Simulation summary

CoNiZnSn (I-4m2, No. 119), in the CoNiZnGe lattice by HSE06 => density of states within about 0.2 eV of the Fermi energy 0.173 states/eV per atom, spin polarization near EF 14.42 %, highest spin magnetic moment among all atomic sites 1.463 μB